DFT results

At the PBE level, ordered PdSi0.25Ge0.75 (Pm) (remark: doubtful: it includes the strain energy of another functional's geometry) shows an energy of mixing from PdSi and PdGe in the Pnma structure of 4.712 meV/atom.
At the r²SCAN level, ordered PdSi0.5Ge0.5 (Pmc2_1) (remark: doubtful: it includes the strain energy of another functional's geometry) shows an energy of mixing from PdSi and PdGe in the Pnma structure of 14.24 meV/atom.